Calculated properties

Calculations on SnSi5 (space group P2_1/m) with GGA-PBEsol yield a transverse speed of sound in a polycrystal of 3.990 km/s and an elastic Debye temperature of 469.1 K.